Q: What does revTPSS give for Ru1 Sn1 Zr1 (P6̄2m) (remark: doubtful: it includes the strain energy of another functional's geometry)?
A: The E_f is -0.6 eV/atom.

Task: estimate the PBEsol+DMFT result for Hf2 S2 Se4 V1 (C2).
Answer: largest long-lived d-shell local moment in the paramagnetic state 1.216 μ_B, largest instantaneous d-shell magnetic moment 2.029 μ_B and quasiparticle mass renormalisation 2.110